ordered Sn₀.₅Ge₀.₅Se (P2₁/m) by HSE06 -> theoretical band gap 0.19 eV